According to transition-state theory on r2SCAN+rVV10 (no better than guessing on published processes), the initial uptake of bis(ethylbenzene)molybdenum after the inhibitor bis(dimethylamino)dimethylsilane (100 Pa; a full layer wherever it stays) on clean TiN(100) versus amorphous SiO2 with a surface OH density of 4.1 per nm² (precursor pressure of 10 Pa) (remark: this method missed its lab check on sticking probabilities; first steps on ideal surfaces, not a film's selectivity; one patch of a glass that a learned potential made; the slab has a lower form; this approach missed its lab check on selectivity; uptake on SiO2 is rough; uptake on TiN(100) is rough) has a log₁₀ of the uptake-rate ratio of TiN(100) to SiO2 at 150 °C of 5.6, a log₁₀ of the uptake-rate ratio of TiN(100) to SiO2 at 250 °C of 4.0 and a log₁₀ of the uptake-rate ratio of TiN(100) to SiO2 at 350 °C of 12.2.